Simulation summary

r2SCANh gives cubic Rb2SnBr6 a ΔHf of -1.4 eV per atom.